Po3Se4S2 [P1] / HSE06+D3(BJ) / theoretical band gap: 1.15 eV
CsTiO6Cl [P312] / r2SCAN+D3(BJ) / ε(0): 12.3
Sr2MnO3 [C2/m] / DFT-r2SCAN / calculated density: 5.237 g/cm³ / average nearest-neighbor distance: 2.137 angstrom / average bond length from Mn to its 4 closest atoms: 1.948 angstrom
DyMn2Si2 [I4/mmm] / TM / theoretical band gap: 0.00 eV
Ni2Co3Pd [P-6m2] / DFT-r2SCAN / magnetic moment: 1.25 μB per atom
LaPt5Al2 [I4/mmm] / DFT-HSE06 / heat of formation: -1.16 eV per atom
PtNi2Co3 [P4/mmm] / DFT-HSE06 (remark: doubtful: it relaxed to a cell whose proportions differ from the given one's by over 8%) / minimum optical phonon frequency ω_min at the Γ point (imaginary modes negative): -323.4 cm-1
BaSrAuAs [F-43m] / PBEsol+D3(BJ) / directionally averaged hole effective mass (harmonic mean): 0.187 mₑ